Calculated properties

At the G0W0@ωB97X-D3(BJ)//ωB97X-D3(BJ) level, gaseous Ga(NEtMe)3 (name: tris(ethylmethylamido)gallium) (remark: not checked against measurements) shows an IE of occupied level 2, numbered from the top with degenerate levels merged of 8.6 eV, an IE of occupied level 3, numbered from the top with degenerate levels merged of 10.9 eV, an IE of occupied level 4, numbered from the top with degenerate levels merged of 12.2 eV, an IE of occupied level 5, numbered from the top with degenerate levels merged of 12.4 eV, an IE of occupied level 6, numbered from the top with degenerate levels merged of 12.8 eV and an IE of occupied level 7, numbered from the top with degenerate levels merged of 13.3 eV.

At the G0W0@ωB97X-D3(BJ)//ωB97X-D3(BJ) level, gaseous SbCl3(thf) (name: trichloro(tetrahydrofuran)antimony) (remark: not checked against measurements) shows an IE of occupied level 2, numbered from the top with degenerate levels merged of 10.8 eV, an IE of occupied level 3, numbered from the top with degenerate levels merged of 11.1 eV, an IE of occupied level 4, numbered from the top with degenerate levels merged of 11.4 eV, an IE of occupied level 5, numbered from the top with degenerate levels merged of 11.9 eV, an IE of occupied level 6, numbered from the top with degenerate levels merged of 12.4 eV and an IE of occupied level 7, numbered from the top with degenerate levels merged of 12.4 eV.

At the G0W0@ωB97X-D3(BJ)//ωB97X-D3(BJ) level, gaseous MgO (name: magnesium monoxide) (remark: not checked against measurements; spin-contaminated) shows an IE of occupied level 2, numbered from the top with degenerate levels merged of 10.3 eV, an IE of occupied level 3, numbered from the top with degenerate levels merged of 11.1 eV, an IE of occupied level 4, numbered from the top with degenerate levels merged of 11.4 eV, an IE of occupied level 5, numbered from the top with degenerate levels merged of 11.8 eV, an IE of occupied level 6, numbered from the top with degenerate levels merged of 12.9 eV and an IE of occupied level 7, numbered from the top with degenerate levels merged of 26.3 eV.

According to G0W0@ωB97X-D3(BJ)//ωB97X-D3(BJ), gaseous TeH(NiPr2) (name: (diisopropylamido)hydridotellurium) (remark: not checked against measurements) has an IE of occupied level 2, numbered from the top with degenerate levels merged of 8.3 eV, an IE of occupied level 3, numbered from the top with degenerate levels merged of 10.8 eV, an IE of occupied level 4, numbered from the top with degenerate levels merged of 11.6 eV, an IE of occupied level 5, numbered from the top with degenerate levels merged of 12.0 eV, an IE of occupied level 6, numbered from the top with degenerate levels merged of 12.1 eV and an IE of occupied level 7, numbered from the top with degenerate levels merged of 12.6 eV.

According to G0W0@ωB97X-D3(BJ)//ωB97X-D3(BJ), gaseous In(NCO) (name: (isocyanato)indium) (remark: not checked against measurements) has an IE of occupied level 2, numbered from the top with degenerate levels merged of 10.2 eV, an IE of occupied level 3, numbered from the top with degenerate levels merged of 10.8 eV, an IE of occupied level 4, numbered from the top with degenerate levels merged of 14.8 eV, an IE of occupied level 5, numbered from the top with degenerate levels merged of 15.6 eV, an IE of occupied level 6, numbered from the top with degenerate levels merged of 16.7 eV and an IE of occupied level 7, numbered from the top with degenerate levels merged of 25.1 eV.